Crystal; System; Theory; Remark; Result
amorphous TiO2 with 4.1 OH/nm²; "reaction Ru(tmm)(CO)3 → Ru(tmm)(CO)2* + CO (Ru(tmm)(CO)3 = tricarbonyl(trimethylenemethane)ruthenium) at a full inhibitor layer of ethanol (bound by EtOH + OH* → C2H5O* + H2O; 4.1 per nm²), 1.46 nm² cell, gas at 10 Pa"; transition-state theory on rev-vdW-DF2//r²SCAN+rVV10; "not checked against measurements; one patch of a glass that a learned potential made; with estimated vibrations"; log10 of the rate constant of the reaction from the adsorbed state in s⁻¹ (250 °C) -7.3
hydrogenated amorphous silicon carbonitride (SiCN:H) with 21% H (modelled as Si46N32C26H28); one Kr atom, at one cell's bottleneck, in a ring of 11 Si, 5 C and 6 N atoms, centred 1.73 Å from the nearest atom of the undisturbed glass, closest contact Kr to H 2.34 Å, at the transition state; r²SCAN+rVV10; the glass is a bond-switching model; "Bader charge of Kr 0.00 e; largest displacement of an atom of the glass 0.84 Å; strain energy of the glass 0.68 eV"
amorphous SiO2 with 4.1 OH per nm²; reaction O-H* + AlMe3 → O-AlMe2* + CH4 (first ligand exchange), 1.45 nm² cell; HSE06-D3(BJ)//r²SCAN+rVV10 with a CCSD(T) cluster correction; "r2SCAN+rVV10 missed its lab check on barriers; one patch of a glass that a learned potential made"; "activation barrier (from the adsorbed state) 0.36 eV; transition-state energy (relative to the separated reactants) -0.77 eV; reverse barrier (from the adsorbed products) 1.83 eV"
a-In–Ga–Zn–O with cation ratio In:Ga:Zn = 1:1:4; "Zn atom (neighbours O at 1.94, 1.96, 1.96 and 2.03 Å; nearest metal Zn at 2.64 Å; 3.41 Å from the defect) at an O vacancy (charge +1; the missing O was bonded to 1 Ga and 2 Zn; nearest metals Ga at 1.7 Å, Zn at 1.9 Å, Zn at 2.8 Å, Ga at 3.3 Å and Zn at 3.4 Å)"; LAK on r²SCAN geometries; "not checked against measurements; a learned potential made the glass; the isotropic part lacks core polarization; this form is never the stable one in HSE06"; "isotropic ⁶⁷Zn hyperfine coupling -9.4 MHz; principal ⁶⁷Zn hyperfine value (smallest in size) -9.3 MHz; principal ⁶⁷Zn hyperfine value (middle in size) -9.4 MHz; principal ⁶⁷Zn hyperfine value (largest in size) -9.6 MHz"
TiN(100) (clean surface); "reaction [CH3O]* + HfCl4 → Cl* + [CH3O]HfCl3 at a full inhibitor layer of trimethoxy(propyl)silane (bound by Si(nPr)(OMe)3 → SiC5H13O2* + CH3O*; 1.7 per nm²), 1.78 nm² cell"; optB88-vdW//r²SCAN+rVV10; not checked against measurements; reaction energy (from the separated reactants to the separated products) -0.43 eV
Ru(0001) at a terrace loading of 6.0 Cl/nm²; etch step *RuO2 + *Cl → RuO2Cl(g) (the Ru is an adatom, and takes Cl from the terrace), 1.01 nm² cell; rev-vdW-DF2//r²SCAN+rVV10; "not checked against measurements; the open-shell product is less sure"; "reaction energy (to the separated products) 3.85 eV; desorption energy of the gaseous product 3.44 eV; desorption energy of the gaseous product (from its lowest adsorbed form found) 3.87 eV"
amorphous HfO2 capacitor with TiN(001) electrodes; "O atom (bonded to 1 Al at 1.86 Å and 2 Hf at 2.02 to 2.14 Å; bonded to the added Al; 2.1 Å into the amorphous HfO2 from the electrode's outer plane) at Al on Ti's site (0.3 Å outside the electrode's outer plane) in a stack"; r²SCAN ΔSCF; "atoms' shifts narrowly missed their lab check; one small model of the interface; the stack has a lower, rebuilt form; the shift's zero is unsure by a few tenths of an eV"; core-level O 1s binding-energy shift (relative to the mean line 3 to 5.5 Å from the metal in the amorphous HfO2 without the defect) -0.26 eV
Al-doped monoclinic ZrO2 (P21/c) with Al on 6.25% of cation sites and charge-compensating vacancies on 1.56% of O sites; clamped to the polar phase's (001) plane at +3% biaxial strain, in its own lowest orientation, one quasi-random Zr30Al2O63 cell; LDA; not checked against measurements; "mean static permittivity (at fixed strain) 19.1; static permittivity normal to the film (at fixed strain, with its long axis in the film's plane and its twofold axis in the film's plane) 21.1; mean optical permittivity 5.14; lowest principal static permittivity (at fixed strain) 16.5; middle principal static permittivity (at fixed strain) 19.7; highest principal static permittivity (at fixed strain) 21.3"